Calculations on a two-dimensional crystal of ordered Zr₀.₅Ti₀.₅Te₀.₇₅Se₁.₂₅ with PET-OMat-S (machine-learned potential) yield an enthalpy of formation of -1.05 eV/atom. With DFT-PBE, we obtain for V₂Fe₂₁P₆ [Fm3̄m, #225] an enthalpy of formation of -0.31 eV/atom. Calculations on GeCdZn4O6 [Cm] with DFT-PBE yield an enthalpy of formation of -1.22 eV/atom. With DFT-PBEsol, we obtain for ordered Mg₀.₅Cd₀.₂₅Zn₀.₂₅S [C2/m, #12] an enthalpy of formation of -0.99 eV/atom. Calculations on Cd₂Ge₂N₃Br₃ [R3, #146] with DFT-r2SCAN yield an enthalpy of formation of -0.12 eV/atom. With SevenNet-0 (machine-learned potential), we obtain for ZrHfMo4N6 [P-3m1] an enthalpy of formation of -0.76 eV/atom. Calculations on K2CaH2Br2 [P4/mmm] with r2SCAN+D3(BJ) yield an enthalpy of formation of -1.39 eV/atom. With PBE+D3(BJ), we obtain for Cs2AuSbI6 [P4/mmm] (remark: doubtful: it includes the strain energy of another functional's geometry) an enthalpy of formation of -1.02 eV/atom. Calculations on ordered Cd₁.₅Zn₁.₅CTe [Cmm2, #35] with rSCAN (remark: doubtful: it includes the strain energy of another functional's geometry) yield an enthalpy of formation of 0.40 eV/atom. Calculations on Tl2CrO3 [Cmcm] with PBE+U yield an enthalpy of formation of -1.50 eV/atom. With DFT (LDA), we obtain for PbSi₅ [P3m1, #156] (remark: doubtful: it includes the strain energy of another functional's geometry) an enthalpy of formation of 0.22 eV/atom. Calculations on SnSi4CGe4 [R3m] with LAK (remark: doubtful: it includes the strain energy of another functional's geometry) yield an enthalpy of formation of 0.37 eV/atom. Calculations on Sb2ClBr5 [Amm2] with PBE+D3(BJ) yield an enthalpy of formation of -0.81 eV/atom. Calculations on V5HfCN5 [P3m1] with PET-OMAD-S (machine-learned potential) yield an enthalpy of formation of -1.17 eV/atom. Calculations on a sheet of Sn2Ge2S3Te with DFT (LDA) (remark: doubtful: it includes the strain energy of another functional's geometry) yield an enthalpy of formation of -0.25 eV/atom. With DFT-PBEsol, we obtain for HfNb₃O₈ [Immm, #71] an enthalpy of formation of -2.84 eV/atom. Calculations on Co₂ZrSi₂ [I4/mmm, #139] with DFT-r2SCAN (remark: doubtful: it includes the strain energy of another functional's geometry) yield an enthalpy of formation of -0.75 eV/atom. With PW91, we obtain for MnPdCoNi₅ [Pmm2, #25] an enthalpy of formation of -0.01 eV/atom. With DFT-PBE, we obtain for Mg6SnO7 [R-3m] (remark: doubtful: it includes the strain energy of another functional's geometry) an enthalpy of formation of -2.40 eV/atom. With PBE+D3, we obtain for Ge₃N₂O₃ [Cmc2₁, #36] (remark: doubtful: it includes the strain energy of another functional's geometry) an enthalpy of formation of -0.79 eV/atom. Calculations on Ga3NPAs [P3m1] with DFT (LDA) yield an enthalpy of formation of -0.28 eV/atom. With DFT-r2SCAN, we obtain for AlBNAs [Cm, #8] (remark: doubtful: it includes the strain energy of another functional's geometry) an enthalpy of formation of -0.38 eV/atom. With DFT-PBE, we obtain for ordered In₀.₅Ga₀.₅P₀.₅Sb₀.₅ [P3m1, #156] an enthalpy of formation of -0.08 eV/atom. With SevenNet-l3i5 (machine-learned potential), we obtain for Ba2CoNiTe4 [P4mm] an enthalpy of formation of -0.92 eV/atom. With PET-OMat-S (machine-learned potential), we obtain for Fe₃In₂ [R3̄m, #166] an enthalpy of formation of 0.11 eV/atom. Calculations on Rb₂LiInCl₆ [P4/mmm, #123] with DFT-PBE (remark: doubtful: it includes the strain energy of another functional's geometry) yield an enthalpy of formation of -1.62 eV/atom. When BaTiO3 (P4mm) is measured, the formation enthalpy is -394.8 kcal/mol. Calculations on cubic perovskite BaTiO₃ with MACE-MPA-0 (machine-learned potential) yield an enthalpy of formation of -3.22 eV/atom. Calculations on ZrTi₂NiSi₄ [Pm, #6] with DFT-PBEsol (remark: doubtful: it includes the strain energy of another functional's geometry) yield an enthalpy of formation of -0.65 eV/atom. Calculations on Ir₂PtPdSi₄ [Pm, #6] with PET-MAD-S 1.6 (machine-learned potential) yield an enthalpy of formation of -0.71 eV/atom. Calculations on Ti₃PtSi₄ [Pm, #6] with SCAN (remark: doubtful: it includes the strain energy of another functional's geometry) yield an enthalpy of formation of -0.62 eV/atom. With MACE-MPA-0 (machine-learned potential), we obtain for YScLa₂O₆ [P2₁/c, #14] an enthalpy of formation of -3.65 eV/atom. Calculations on Ba₂TiPbO₆ [P4/mmm, #123] with DFT-PBEsol yield an enthalpy of formation of -2.46 eV/atom.